Crystal & Space group & Theory & Remark & Enthalpy of formation [eV/atom] \\
\hline
MgWSe4 & P2/c & PET-OMAD-S (machine-learned potential) & - & -0.43 \\
BeHg3TeS3 & Amm2 & PET-OMat-S (machine-learned potential) & - & -0.25 \\
SrMg2V2O8 & R3m & WC & doubtful: it includes the strain energy of another functional's geometry & -2.54 \\
PtPd2Te3Se3 & P3m1 & WC & doubtful: it includes the strain energy of another functional's geometry & -0.28 \\
TiVO4 & Imm2 & SOGGA & doubtful: it includes the strain energy of another functional's geometry & -2.70 \\
Lu3ScC3 & Cc & DFT-PBEsol & - & -0.43 \\
MgBeSn2P4 & I-4 & DFT-HSE06 & - & -0.31 \\
Ti5Tl3 & Cmmm & DFT-r2SCAN & doubtful: it includes the strain energy of another functional's geometry & 0.04 \\